Simulation summary

Calculations on an isolated pair of neutral P and In atoms (lowest electronic state found, classical scattering by the repulsive part of the potential, by centre-of-mass energy) with scalar-relativistic Hartree-Fock (remark: not checked against measurements) yield a momentum-transfer cross section (at 100 eV) of 3.94 Å², a momentum-transfer cross section (at 300 eV) of 2.39 Å², a momentum-transfer cross section (at 1000 eV) of 1.26 Å² and a momentum-transfer cross section (at 3000 eV) of 0.602 Å².